{"compound": "a single Cr adatom on Cu(100)", "method": "RPBE", "remark": "the same calculation in r2SCAN+rVV10 missed its lab check on metal adatoms", "adsorption energy relative to the free atom (negative = bound) [eV]": -1.964}
{"compound": "isolated N adatom on Al(100)", "method": "GGA-PBEsol", "remark": "not checked against measurements", "adsorption energy relative to the free atom (negative = bound) [eV]": -6.657}